Computed values

Ti2Mo5 (R-3m) / rMS-RPBEl (remark: doubtful: it includes the strain energy of another functional's geometry) / formation energy from the elements: -0.1 eV atom⁻¹
Ti$_{5}$Se$_{4}$ (I4/m, #87) / r2SCAN / formation energy from the elements: -1.2 eV atom⁻¹
Ti$_{5}$Hf$_{2}$N$_{7}$ (R$\bar{3}$m, #166) / PET-MAD-S 1.6 (machine-learned potential) / formation energy from the elements: -2.0 eV atom⁻¹
InLaO$_{3}$ (Imma, #74) / SevenNet-l3i5 (machine-learned potential) / formation energy from the elements: -2.5 eV atom⁻¹